Computed values

formula	symmetry	theory	formation energy [eV per atom]	experiment
AuIn2	I4/mcm	WC	-0.17	AuIn2 (Fm-3m): formation enthalpy -18 kcal/mol (298.15 K)